formula & system & theory & remark & core-level In 3d binding-energy shift (relative to its element's mean in the defect-free film) [eV] \\
\hline
InGaZnO$_4$ (amorphous, low density, 5.53 g/cm³) & In atom (with a share of the trapped electrons; neighbours O at 2.07 and 2.21 Å; nearest metal Ga at 2.78 Å; 3.59 Å from the defect) at interstitial H (charge -1; as a hydroxyl; nearest metals In at 2.6 Å, Ga at 2.6 Å, Ga at 3.1 Å, In at 3.3 Å and Ga at 3.4 Å) & HSE06 ΔSCF on r2SCAN geometries & not checked against measurements; a learned potential made the glass; metals trap two of the electrons, and in HSE06 such forms are almost never as stable as charge +1; without the cell's charged background, about 0.2 eV higher per unit of positive charge & -0.01 \\